Calculated properties

[r²SCAN] LaPdAs [P63/mmc], (10-13) surface: surface energy = 1.11 J m⁻²
[r²SCAN] ZrCuSiAs-type LaZnAsO [P4/nmm]: crystal density = 6.44 g/cm³, decomposition energy (negative if stable) = -130 meV atom⁻¹, cohesion energy = 4.86 eV/atom
[perturbation theory (r²SCAN)] CdZnSb₃As [P4₁], temperature: 600, bands: hse06, carriers: electrons, doping: 19: high-frequency dielectric constant used as input to AMSET = 13.0
[Boltzmann equation in the hybrid HSE06] magnesium vanadium oxide (Mg₄VO₅) [R-3m], temperature: 300 (remark: without scattering by spins): average lattice thermal conductivity at 300 K (HSE06) = 25.4 W m-1 K-1, lattice thermal conductivity along the least conductive direction at 300 K (BTE, HSE06) = 16.10 W m-1 K-1, ratio of largest to smallest principal lattice thermal conductivity at 300 K from the phonon Boltzmann equation at the HSE06 level = 1.87
[r²SCAN] antiperovskite Sc₃InB [Pm-3m]: formation energy per atom = -0.49 eV/atom
[HSE06] lead bismuth oxide (Pb₂Bi₂O₇) [Cc]: theoretical smallest direct gap = 1.71 eV
[r²SCAN] holmium manganese nickel antimonide (Ho₃MnNi₄Sb₄) [P-43m]: average volume per atom = 20.1 Å^3/atom
[r²SCAN+rVV10] rubidium tin telluride (Rb₂SnTe₄) [P2₁/c], (010) surface: surface energy = 0.17 J m⁻²
[HSE06] m-LaVO₄: theoretical smallest direct gap = 5.25 eV
[r²SCAN] nickel beryllium germanide (Ni₈BeGe₃) [Pm]: net magnetic moment μ = 0.00 μB per atom
[r²SCAN] Sn4WO11 [P21/c], (001) surface: valence band maximum below the vacuum level = 8.25 eV
[r²SCAN+U+rVV10] copper aluminum oxide (Cu₂AlO₃) [Pmmn] (remark: without LO-TO splitting): highest optical phonon frequency at Γ = 908 1/cm
[r²SCAN, with independent particles] TiMo3N4 [P63mc]: thin-film extinction coefficient (k) at λ = 365 nm = 2.87, optical constant n of the film at a wavelength of 365 nm = 2.75
[r²SCAN] intermetallic La₃Lu₅Pd₄ [Pm]: crystal density = 9.27 g/cm³, decomposition energy (negative if stable) = 32 meV atom⁻¹, cohesion energy = 4.76 eV/atom, N(E_F) = 0.73 per eV per atom
[r²SCAN+U] trirutile Ta₂VO₆: lowest zone-center optical phonon frequency = 42 1/cm
[r²SCAN] niobium sulfide (Nb₃S₄) [P6₃/m]: crystal density = 4.95 g/cm³, cohesion energy = 5.73 eV/atom, N(E_F) = 0.467 per eV per atom